* Zr$_3$GeO$_8$ (space group I$\bar{4}$2m), point defect C$_\text{O}$ (4-fold site), 1/16 substitution: PBEsol net spin moment of the cell 2 μB, largest spin moment on one atom 0.908 μB
* GeSi$_3$ (space group P$\bar{4}$m2), point defect Sn$_\text{Si}$ (site 3 of 4), 1/24 substitution: B3PW91 calculated widest gap near the Fermi level 1.478 eV, calculated gap between filled and empty levels 1.478 eV
* Cd$_3$Zn$_3$S$_4$Se$_2$ (space group P$\bar{4}$m2), point defect V$_\text{Zn}^{×}$ (next to 2 S and 2 Se), periodic cell with 24 atoms: r²SCAN+D3(BJ)-ATM (remark: doubtful: the moment doesn't fit the electron count, so bands are partly filled on this k-mesh) net spin moment of the cell 1.051 μB, largest spin moment on one atom 0.289 μB
* CrIrAl$_2$ (space group Fm$\bar{3}$m): HSE06 density of states within about 0.2 eV of the Fermi level 0.243 states/eV per atom, spin polarisation near the Fermi level 65.21 %, largest spin moment on one atom 3.412 μB
* Y2RuAgC (space group P4/mmm), B substituting for C, 1 in 6: r2SCAN lattice constant a 5.002 Å, lattice constant c 3.891 Å, mean distance from the doped site to its 2 nearest neighbours 1.988 Å, change in volume per atom 1.015 %
* L10 TaIr, (110) facet, t$_{film}$ = 4.0 Å: HSE06 work function 4.40 eV
* Mg$_2$CoSn (space group P6$_3$/mmc), point defect Sb$_\text{Sn}$, 1/8 substitution: r²SCAN+SOC (remark: doubtful: it includes the strain energy of another functional's geometry) substitution energy -0.53 eV
* caesium lead iodide (space group Cmcm): TPSS calculated band gap 2.59 eV
* Rb$_5$RhSeO$_2$ (space group P4/mmm), point defect V$_\text{Rb}^{×}$ (13-fold site), periodic cell with 36 atoms: BLYP net spin moment of the cell 7 μB, largest spin moment on one atom 1.204 μB
* Mn$_2$ZrWO$_8$ (space group Cmmm), (010) facet, t$_{film}$ = 10.5 Å: r2SCAN (remark: not the ground state) ionization potential 6.24 eV
* orthorhombic lanthanum yttriate (space group Pnma), (001) facet, t$_{film}$ = 8.8 Å: HSE06 electron affinity 1.52 eV
* orthorhombic perovskite ytterbium orthochromite, point defect N$_\text{O}$ (5-fold site), 1/24 substitution: HSE06 (remark: doubtful; 4f levels left out) calculated widest gap near the Fermi level 1.875 eV
* FeGaAl (space group I4mm), (100) facet, t$_{film}$ = 12.1 Å: HSE06 net magnetic moment 0.35 μB per atom
* Zr$_4$N (space group Pm$\bar{3}$m), point defect C$_\text{N}$, 1/8 substitution: SevenNet-0 (machine-learned potential) substitution energy 2.14 eV
* AgAuCu$_2$F$_{12}$ (space group C2): vdW-DF2 (remark: doubtful: it includes the strain energy of another functional's geometry) energy of mixing from AgCuF6 and AuCuF6 in the P312 structure -14.61 meV/atom
* InGa$_3$N$_3$As (space group Cm), (010) facet, t$_{film}$ = 8.7 Å: r2SCAN electron affinity 4.53 eV
* ZrTaSi, (001) film, about 7 Å thick (on the ordered crystal's own axes), with Nb for the outermost Zr: r2SCAN density of states within about 0.2 eV of the Fermi level 0.467 states/eV per atom
* Ca$_4$Ag$_2$ZnGa (space group R$\bar{3}$m), (11$\bar{2}$0) facet, t$_{film}$ = 10.3 Å: PBEsol surface energy 0.73 J/m²
* Rb$_4$SSe (space group R$\bar{3}$m), (11$\bar{2}$0) facet, t$_{film}$ = 8.3 Å: PBEsol+D3(BJ) ionization potential 3.38 eV
* NaCl-type cerium monoxide, (001) facet, t$_{film}$ = 12.3 Å: LDA work function 2.48 eV
* Nb$_6$TaMo$_4$Ti (space group Immm): r2SCAN formation energy -0.08 eV per atom
* Fe2CoGe (space group F-43m), Mn substituting for Fe (next to 4 Co and 4 Fe), 1 in 16: PET-OMat-S (machine-learned potential) substitution energy -0.16 eV
* Sr3Pt4Zn4 (space group C2/m), Ga substituting for Zn (4-fold site), 1 in 12: r2SCAN density of states within about 0.4 eV of the Fermi level 0.351 states/eV per atom
* Sc$_2$ZrGaN (space group P4/mmm): r2SCAN lattice constant a 4.354 Å, lattice constant c 4.447 Å
* LaCmCl$_6$ (space group P$\bar{6}$): HSE06 mean electron effective mass 0.93 electron masses
* CoSeBr (space group Pmmn), atomically thin sheet, 2L: PBEsol+DMFT largest lasting moment of a d shell in the paramagnet 0.173 μB, largest instantaneous moment of a d shell 1.361 μB, mass enhancement of the quasiparticles 1.527
* TiSnS$_3$Se (space group Imm2), (110) facet, t$_{film}$ = 15.1 Å: r²SCAN+SOC calculated band gap 0.69 eV
* Ga3BiSb2Se6Te3 (space group P31m): rev-vdW-DF2 calculated band gap 0.00 eV
* Ti$_2$CrAg (space group P4/mmm), (110) facet, t$_{film}$ = 6.4 Å: PBEsol work function 4.33 eV
* TaNb2WS2O6 (space group Cm): rev-vdW-DF2 volume 14.5 Å³ per atom
* NbWMoSe$_6$ (space group Cm): r²SCAN+D3(BJ) density of states within about 0.2 eV of the Fermi level 0.391 states/eV per atom
* SrPdInGa3 (space group Cmcm): r2SCAN elastic Debye temperature 260.9 K